| Crystal | System | Theory | Remark | Nuclear quadrupole coupling constant C_Q of ¹⁷O [MHz] |
|---|---|---|---|---|
| amorphous InGaZnO4 generated with a cooling rate of 3 K/ps | O atom (bonded to 3 In and 1 Zn at 1.97 to 2.27 Å), defect-free, quenched sample 4 | HSE06 on r2SCAN geometries | such values missed their lab check; a learned potential made the glass; the sign means little, as η is near 1 | 2.40 |